Compound	Space group	System	Theory	Result
W<sub>2</sub>Mo<sub>3</sub>C<sub>5</sub>	P-6m2, hexagonal	-	DFT-PBE	N(E) within ~0.4 eV of E<sub>F</sub> 0.201 states/eV per atom
hydrophilite (calcium chloride)	-	(010) face, slab thickness = 16.2 Å	r²SCAN+D3(BJ)	ionisation energy 8.15 eV